DFT results

crystal & symmetry & case & functional & remark & result \\
\hline
HfCo2Si2 & I4/mmm & r2SCAN structure & DFT-r2SCAN & - & resistivity–mean free path product for transport along a, constant-λ approximation 17.0 ×10⁻¹⁶ Ω m²; ρλ along the c axis at constant λ 8.49 ×10⁻¹⁶ Ω m²; ρλ (constant λ, from direction-averaged σ) 12.7 ×10⁻¹⁶ Ω m² \\
SrPtIn & Pnma & r2SCAN structure, axes b < a < c & r2SCAN with spin–orbit coupling & - & resistivity–mean free path product for transport along a, constant-λ approximation 26.4 ×10⁻¹⁶ Ω m²; (ρ₀λ)_b, constant mean free path 12.6 ×10⁻¹⁶ Ω m²; ρλ along the c axis at constant λ 35.1 ×10⁻¹⁶ Ω m²; ρλ (constant λ, from direction-averaged σ) 20.6 ×10⁻¹⁶ Ω m² \\
NbRh & P4/mmm & r2SCAN structure & LAK & the lattice has imaginary phonons at 295 K in one or more functionals & resistivity–mean free path product for transport along a, constant-λ approximation 5.86 ×10⁻¹⁶ Ω m²; ρλ along the c axis at constant λ 5.75 ×10⁻¹⁶ Ω m²; ρλ (constant λ, from direction-averaged σ) 5.82 ×10⁻¹⁶ Ω m² \\
CrB-type SrGe & Cmcm & r2SCAN structure, axes c < a < b & DFT-PBEsol & - & resistivity–mean free path product for transport along a, constant-λ approximation 35.9 ×10⁻¹⁶ Ω m²; (ρ₀λ)_b, constant mean free path 70.7 ×10⁻¹⁶ Ω m²; ρλ along the c axis at constant λ 21.9 ×10⁻¹⁶ Ω m²; ρλ (constant λ, from direction-averaged σ) 34.2 ×10⁻¹⁶ Ω m² \\
BaAl2 & Fd-3m & r2SCAN structure & DFT-HSE06 & - & ρ₀ × λ, isotropic constant electron mean free path 15.0 ×10⁻¹⁶ Ω m² \\
HfGeTe & P4/nmm & r2SCAN structure & LAK & - & resistivity–mean free path product for transport along a, constant-λ approximation 20.9 ×10⁻¹⁶ Ω m²; ρλ along the c axis at constant λ 260 ×10⁻¹⁶ Ω m²; ρλ (constant λ, from direction-averaged σ) 30.1 ×10⁻¹⁶ Ω m² \\
CaPtAs & I4$_1$md & r2SCAN structure & DFT-r2SCAN & - & resistivity–mean free path product for transport along a, constant-λ approximation 19.4 ×10⁻¹⁶ Ω m²; ρλ along the c axis at constant λ 47.4 ×10⁻¹⁶ Ω m²; ρλ (constant λ, from direction-averaged σ) 24.1 ×10⁻¹⁶ Ω m² \\
Pt$_3$Bi$_2$Se$_2$ & I2$_1$3 & r2SCAN structure & LAK & - & ρ₀ × λ, isotropic constant electron mean free path 32.7 ×10⁻¹⁶ Ω m² \\
dihafnium silicide & I4/mcm & - & RPBE & not checked against measurements & resistivity–mean free path product for transport along a, constant-λ approximation 31.8 ×10⁻¹⁶ Ω m²; ρλ along the c axis at constant λ 11.0 ×10⁻¹⁶ Ω m²; directionally averaged resistivity–mean free path product, constant-λ approximation 19.5 ×10⁻¹⁶ Ω m² \\
BaSb$_2$ & P2$_1$/m & r2SCAN structure, axes b < a < c & DFT-HSE06 & without dispersion, so weakly bound layers or chains may lie too far apart; its Fermi surface is small, so slight doping could change this greatly; this method found a gap on its coarse mesh, which may be false & ρλ (constant λ, from direction-averaged σ) 1300 ×10⁻¹⁶ Ω m² \\
LaRhAs & I4$_1$md & r2SCAN structure & DFT-r2SCAN & - & resistivity–mean free path product for transport along a, constant-λ approximation 18.9 ×10⁻¹⁶ Ω m²; ρλ along the c axis at constant λ 32.0 ×10⁻¹⁶ Ω m²; ρλ (constant λ, from direction-averaged σ) 21.9 ×10⁻¹⁶ Ω m² \\
Lu$_2$MgGe$_2$ & P4/mbm & r2SCAN structure & r2SCAN with spin–orbit coupling & - & resistivity–mean free path product for transport along a, constant-λ approximation 43.0 ×10⁻¹⁶ Ω m²; ρλ along the c axis at constant λ 22.1 ×10⁻¹⁶ Ω m²; ρλ (constant λ, from direction-averaged σ) 32.7 ×10⁻¹⁶ Ω m² \\
LuAgSn & P6$_3$mc & r2SCAN structure & r2SCAN with spin–orbit coupling & - & resistivity–mean free path product for transport along a, constant-λ approximation 50.7 ×10⁻¹⁶ Ω m²; ρλ along the c axis at constant λ 114 ×10⁻¹⁶ Ω m²; ρλ (constant λ, from direction-averaged σ) 62.2 ×10⁻¹⁶ Ω m² \\
Ti$_3$Pt$_5$ & Ibam & r2SCAN structure, axes a < c < b & LAK & - & resistivity–mean free path product for transport along a, constant-λ approximation 16.9 ×10⁻¹⁶ Ω m²; (ρ₀λ)_b, constant mean free path 26.9 ×10⁻¹⁶ Ω m²; ρλ along the c axis at constant λ 20.9 ×10⁻¹⁶ Ω m²; ρλ (constant λ, from direction-averaged σ) 20.8 ×10⁻¹⁶ Ω m² \\
ScAu$_4$ & I4/m & r2SCAN structure & DFT-HSE06 & - & resistivity–mean free path product for transport along a, constant-λ approximation 16.5 ×10⁻¹⁶ Ω m²; ρλ along the c axis at constant λ 16.6 ×10⁻¹⁶ Ω m²; ρλ (constant λ, from direction-averaged σ) 16.5 ×10⁻¹⁶ Ω m² \\
HfCoP & Pnma & r2SCAN structure, axes b < a < c & DFT-HSE06 & its Fermi surface is small, so slight doping could change this greatly & resistivity–mean free path product for transport along a, constant-λ approximation 271 ×10⁻¹⁶ Ω m²; (ρ₀λ)_b, constant mean free path 127 ×10⁻¹⁶ Ω m²; ρλ along the c axis at constant λ 244 ×10⁻¹⁶ Ω m²; ρλ (constant λ, from direction-averaged σ) 192 ×10⁻¹⁶ Ω m² \\
LiPt & P-6m2 & r2SCAN structure & r2SCAN with spin–orbit coupling & - & resistivity–mean free path product for transport along a, constant-λ approximation 7.82 ×10⁻¹⁶ Ω m²; ρλ along the c axis at constant λ 37.2 ×10⁻¹⁶ Ω m²; ρλ (constant λ, from direction-averaged σ) 10.6 ×10⁻¹⁶ Ω m² \\
SrMg2Pd & Cmcm & r2SCAN structure, axes a < c < b & r2SCAN with spin–orbit coupling & - & resistivity–mean free path product for transport along a, constant-λ approximation 15.3 ×10⁻¹⁶ Ω m²; (ρ₀λ)_b, constant mean free path 25.8 ×10⁻¹⁶ Ω m²; ρλ along the c axis at constant λ 11.9 ×10⁻¹⁶ Ω m²; ρλ (constant λ, from direction-averaged σ) 15.9 ×10⁻¹⁶ Ω m² \\
Ca$_3$Al$_2$Si$_2$ & Immm & r2SCAN structure, axes a < b < c & LAK & - & resistivity–mean free path product for transport along a, constant-λ approximation 23.1 ×10⁻¹⁶ Ω m²; (ρ₀λ)_b, constant mean free path 30.4 ×10⁻¹⁶ Ω m²; ρλ along the c axis at constant λ 309 ×10⁻¹⁶ Ω m²; ρλ (constant λ, from direction-averaged σ) 37.8 ×10⁻¹⁶ Ω m² \\
LaNi$_2$Si & R-3m & - & LAK & not checked against measurements & resistivity–mean free path product for transport along a, constant-λ approximation 9.28 ×10⁻¹⁶ Ω m²; ρλ along the c axis at constant λ 26.1 ×10⁻¹⁶ Ω m²; directionally averaged resistivity–mean free path product, constant-λ approximation 11.8 ×10⁻¹⁶ Ω m² \\
HfBe2 & P6/mmm & - & DFT-HSE06 & not checked against measurements; the lattice has imaginary phonons at 295 K in one or more functionals & resistivity–mean free path product for transport along a, constant-λ approximation 10.3 ×10⁻¹⁶ Ω m²; ρλ along the c axis at constant λ 7.41 ×10⁻¹⁶ Ω m²; directionally averaged resistivity–mean free path product, constant-λ approximation 9.09 ×10⁻¹⁶ Ω m² \\
LaCu2 & P6/mmm & - & RPBE & not checked against measurements & resistivity–mean free path product for transport along a, constant-λ approximation 10.3 ×10⁻¹⁶ Ω m²; ρλ along the c axis at constant λ 16.7 ×10⁻¹⁶ Ω m²; directionally averaged resistivity–mean free path product, constant-λ approximation 11.8 ×10⁻¹⁶ Ω m² \\
Ca & Im-3m & r2SCAN structure & DFT-r2SCAN & the lattice has imaginary phonons at 295 K in one or more functionals & ρ₀ × λ, isotropic constant electron mean free path 11.0 ×10⁻¹⁶ Ω m² \\
Li$_2$AuIn & F-43m & r2SCAN structure & DFT-r2SCAN & - & ρ₀ × λ, isotropic constant electron mean free path 9.84 ×10⁻¹⁶ Ω m² \\